Crystal  Space group  Theory  Computed band gap [eV]
orthorhombic NbSi4C5  Imm2, no. 44  DFT (PBE)  0.00